Computed values

Task: estimate the r²SCAN result for the AsPU (100) surface (#129) (7.6-Å-thick slab) (remark: doubtful).
Answer: work function 4.27 eV

Task: estimate the r2SCAN+rVV10 result for the (100) surface of VWMoGe6 (Fmm2) (4.6 Å film).
Answer: work function 4.56 eV

Task: estimate the HSE result for the intermetallic TiNbVIr (110) surface (#216) (10.9-Å-thick slab).
Answer: work function 4.51 eV

Task: estimate the BEEF-vdW result for the intermetallic AgAuPdSn (110) surface (#216) (13.8-Å-thick slab).
Answer: work function 4.69 eV

Task: estimate the r2SCAN+D3(BJ) result for the intermetallic RuPt$_{4}$Pd (110) surface (#123) (3.9-Å-thick slab).
Answer: work function 5.58 eV

Q: What does GGA-PBEsol give for the Br$_{4}$Cl$_{2}$K$_{2}$Nb (001) surface (#12) (11.8-Å-thick slab)?
A: The work function is 4.19 eV.

Q: What does DFT-LDA give for a two-dimensional structure of tin zinc sulfide SnZnS$_{2}$ (#186) (2 monolayers) (remark: doubtful)?
A: The work function is 3.57 eV.

Q: What does r²SCAN give for the intermetallic FeRh$_{2}$Al$_{8}$ (001) surface (#71) (16.0-Å-thick slab) (remark: not the ground state)?
A: The work function is 4.60 eV.

Task: estimate the MGGAC result for the (100) face of lanthanum manganese iron silicide LaMnFeSi$_{2}$ (#119) (7.9-Å-thick slab).
Answer: work function 3.78 eV

Q: What does v2-sregTM give for the intermetallic Mg$_{3}$Y$_{3}$Ir$_{2}$Au (10-10) surface (#189) (19.1-Å-thick slab)?
A: The work function is 3.08 eV.

Q: What does HSE give for the intermetallic Ta$_{8}$Pt (100) surface (#139) (4.8-Å-thick slab)?
A: The work function is 3.68 eV.

Task: estimate the HSE result for the (010) face of lanthanum nickel silicide La$_{3}$Ni$_{4}$Si$_{2}$ (#12) (8.0-Å-thick slab).
Answer: work function 3.46 eV

Q: What does r2SCAN+SOC give for the (001) face of platinum silver oxide PtAgO$_{2}$ (#10) (14.0-Å-thick slab)?
A: The work function is 5.58 eV.

Task: estimate the optB86b-vdW result for the AsSbSc$_{2}$ (110) surface (#123) (16.9-Å-thick slab).
Answer: work function 4.53 eV

Task: estimate the HSE result for the intermetallic Mg$_{4}$CuZn (100) surface (#97) (16.4-Å-thick slab).
Answer: work function 3.49 eV

Q: What does HSE give for the intermetallic NbW$_{2}$Mo (110) surface (#216) (11.2-Å-thick slab)?
A: The work function is 4.68 eV.